Compound, Space group, Theory, max. atomic moment [μ_B], Magnetisation μ0M [T], Ferromagnetic stabilization energy relative to the lowest competing magnetic order [meV per magnetic atom]
monoclinic Sr2AlGeRu2O10, P2/c, r²SCAN, 1.10, 0.00, -89